{"formula": "AgI", "sg": "Fm-3m", "case": "(110) surface, 10.6 Å film", "xc": "GGA-PBEsol", "electron affinity [eV]": 4.64}
{"formula": "NiSi2", "sg": "Fm-3m", "case": "neutral Si vacancy, 24-atom cell", "xc": "r²SCAN", "density of states within about 0.4 eV of the Fermi level [states/eV per atom]": 0.232}